1. LaAuGa (P6_3/mmc), treated as non-magnetic: r2SCAN average volume per atom 23.6 Å3/atom
2. Al3BO6 (Pmn21): HSE06 average volume per atom 8.3 Å3/atom
3. Mg2Au3Ga (P-3m1): PBE average volume per atom 17.8 Å3/atom
4. La2Rh2Cd (P4/mbm): r2SCAN average volume per atom 23.3 Å3/atom